Simulation summary

compound	space group	system	functional	result
MgScPt	Cmcm	under biaxial strain of -3% in the (001) plane	HSE	density of states N(E) averaged over approximately EF ± 0.2 eV 0.480 states/eV per atom; strain energy Es 19.79 meV per atom; average in-plane stress (tensile positive) -6.013 GPa
vanadium diphosphide	C2/m	-	r²SCAN	density of states N(E) averaged over approximately EF ± 0.2 eV 0.127 states/eV per atom; Hill shear modulus 130.1 GPa; VRH-averaged elastic modulus E 307.2 GPa; Hill-averaged Poisson ratio 0.180; polycrystalline P-wave velocity 8.529 km/s; polycrystalline shear wave velocity 5.325 km/s
NbWC	P3m1	-	GGA-PBEsol	density of states N(E) averaged over approximately EF ± 0.2 eV 0.356 states/eV per atom; average band velocity magnitude at EF 6.372 10⁵ m/s; Hill shear modulus 162.6 GPa; VRH-averaged elastic modulus E 409.1 GPa; elastic constant C11 519.5 GPa; elastic constant C12 135.6 GPa
Zr2CN	Pnnm	-	r²SCAN+SOC	density of states N(E) averaged over approximately EF ± 0.2 eV 0.314 states/eV per atom
Ta5Fe	P4/mmm	-	TM	density of states N(E) averaged over approximately EF ± 0.2 eV 0.847 states/eV per atom; spin polarization around the Fermi energy 5.49 %; maximum local spin moment 1.104 μB
PdAl2	Fm-3m	+2.4% biaxial strain in the (001) plane	optB88-vdW	density of states N(E) averaged over approximately EF ± 0.2 eV 0.400 states/eV per atom; average band velocity magnitude at EF 10.33 10⁵ m/s; strain energy Es 7.937 meV per atom; average in-plane stress (tensile positive) 2.935 GPa
LiCdAs	R-3m	-	DFT-LDA	density of states N(E) averaged over approximately EF ± 0.2 eV 0.034 states/eV per atom
Ba2YO4	I4/mmm	on the lattice of Ba2InO4	DFT-LDA	density of states N(E) averaged over approximately EF ± 0.2 eV 0.913 states/eV per atom